Simulation summary

According to HSE06 hybrid DFT, rhombohedral ordered Mg$_{0.8}$Cd$_{0.2}$S (space group R3m) has a calculated least direct gap of 3.38 eV and a calculated band gap with spin-orbit coupling of 3.35 eV.
According to r2SCAN meta-GGA, Ti3CrAl2 (space group Cmmm) has a shear modulus of 67 GPa and a Young's modulus of 173 GPa.